DFT-r2SCAN predicts that the (010) surface of Ge₄S₂SeTe in P2₁/m (d_slab = 9.8 Å) has an E_vac − E_CBM of 4.12 eV. DFT-r2SCAN predicts that the (112̄0) surface of Ba₃Au in R3̄m (d_slab = 6.9 Å) has a mean nearest-neighbour distance of 3.525 Å, a film thickness measured between the outermost atomic centers of 4.640 Å and a shortest nearest-neighbor distance of 3.216 Å. DFT-r2SCAN predicts that the (001) surface of MgMnF₄ in C2/c (d_slab = 7.3 Å) has a specific surface energy of 0.66 J/m2. DFT-r2SCAN gives FeNi4Zn3 in P4/mmm a unit cell dimension a of 2.671 Å and a lattice constant c of 12.95 Å. r2SCAN+D3(BJ)-ATM gives Sb substituting for Se (next to 2 Ba, 1 Ca and 3 Sr) in BaSr2CaSe4 in P2/m (1 in 16) a substitution energy of 3.70 eV. HSE03 predicts that the (112̄0) surface of RbAlPH in P6₃mc (d_slab = 5.9 Å) has a computed smallest direct gap of 1.662 eV. rVV10 gives a neutral vacant Ge site (3-fold site) in Ge₂SbSe₃ in P1̄ (36-site supercell, all Δμ = 0 relative to the elemental phases) a defect formation enthalpy ΔHf of 1.30 eV. DFT-HSE06 predicts that Ti₂Nb₂CN₃ in P4/mmm (remark: doubtful: it includes the strain energy of another functional's geometry) has an enthalpy of formation of -1.29 eV per atom. DFT-r2SCAN predicts that the (110) surface of Rh₄Pt₅ in I4/mmm (d_slab = 11.6 Å) has a density of states within about 0.2 eV of the Fermi energy of 1.817 states/eV per atom. DFT-PBEsol gives neutral H at an interstitial site in GaB₄P₅ in R3m (30-site supercell, all Δμ = 0 relative to the elemental phases) (remark: doubtful: it relaxed to a cell whose proportions differ from the given one's by over 8%) a defect formation enthalpy ΔHf of 1.32 eV. DFT-r2SCAN predicts that a neutral Sn-on-Cu antisite (site 5 of 5) in AuCu5Sn3Bi3 in P3m1 (36-atom cell, from the pure elements) has a defect formation enthalpy ΔHf of 0.79 eV. DFT-r2SCAN gives Fr₂ScInCl₆ in Fm3̄m (remark: doubtful) an electron effective mass m* of 1.93 m₀. DFT-PBEsol predicts that MgTi₂CuZn₂CdSi₂ in Amm2 has an enthalpy of formation of -0.26 eV per atom. EAM (force field) gives ZrPd2Au in I4/mmm a second-order elastic constant C44 of 48.11 GPa, a ν_VRH of 0.425, a longitudinal wave velocity of the polycrystalline aggregate of 4.010 km s⁻¹, a vt (polycrystal) of 1.446 km s⁻¹ and a Debye temperature (elastic) of 187.4 K. DFT-HSE06 gives Au₃In₃Sn in R3̄ a density of states within about 0.4 eV of the Fermi energy of 0.344 states/eV per atom. BEEF-vdW predicts that a neutral Bi-on-Sc antisite defect in Sc₂IrBiO₈ in Cmmm (24-site supercell, all Δμ = 0 relative to the elemental phases) (remark: not the ground state; doubtful: it includes the strain energy of another functional's geometry) has a defect formation enthalpy ΔHf of 7.03 eV.